Within B1WC, CoPtBr6 [C2/m] (spins alternating (001) planes) is found to have a maximum spin magnetic moment on a single atom of 2.553 Bohr magnetons. Cu$_3$Y$_3$CdMg$_2$ [Amm2] was studied in MS-PBEl, where its near-Fermi-level density of states (DOS, window half-width ≈ 0.2 eV) equals 0.776 states/eV per atom. Within DFT-HSE06, CuFeAg$_2$P$_2$O$_8$ [P$\bar{4}$] (ε_[001] = -1.5%, uniaxial) (remark: doubtful: it relaxed to a cell whose proportions differ from the given one's by over 8%) is found to have a calculated E$_g$ of 1.54 eV. Within DFT-PBEsol, Ru3RhCo6 [P3m1] (+1.5% uniaxial strain along [1-100]) (remark: doubtful) is found to have a magnetic moment per atom of 0.76 μ_B/atom. BiNaRb$_2$ [P6$_3$/mmc] (keeping the K$_2$NaBi lattice) was studied in BEEF-vdW (remark: doubtful: the gap is so narrow that the bands may be crossed or inverted), where its calculated minimum direct energy gap equals 0.015 eV. Au$_4$Mo [I4/m] was studied in DFT-r2SCAN, where its E$_{form}$ equals 0.30 eV per atom. Ca6Mg2CN [P4/mmm] (at 1 GPa) was studied in BLYP, where its near-Fermi-level density of states (DOS, window half-width ≈ 0.2 eV) equals 0.919 states/eV per atom. Nb$_7$Ta$_3$ [C2/m] (+1% (010) biaxial strain, out-of-plane dimension fixed) was studied in DFT-HSE06, where its near-Fermi-level density of states (DOS, window half-width ≈ 0.2 eV) equals 1.195 states/eV per atom. Within PET-OMat-S (machine-learned potential), Sc3RuGa2Zn3 [P-62m] is found to have an elastic constant C$_{44}$ of 51.22 GPa, a Poisson's ratio ν$_H$ in the Hill approximation of 0.322, a v$_L$ (polycrystal) of 4.777 km/s, a shear sound speed (polycrystalline) of 2.450 km/s and a Debye temperature (elastic) of 313.7 K. Within DFT-r2SCAN, Ga4NP2Sb [P3m1] is found to have a cell parameter a of 3.806 angstrom, a c lattice constant of 12.68 angstrom, a crystallographic density D$_x$ of 4.976 g/cm^3 and an average nearest-neighbour interatomic distance of 2.247 angstrom. Within WC, LiAg$_2$SbSe$_4$ [I$\bar{4}$2m] (remark: without LO-TO splitting) is found to have an ω$_{max}$(Γ) of 328 cm^-1. H$_8$Ni$_3$P$_2$O$_{12}$ [P2$_1$/c] was studied in DFT-PBEsol, where its lowest q = 0 optical phonon frequency ν$_{opt}$ (minus sign if imaginary) equals 90.96 cm^-1.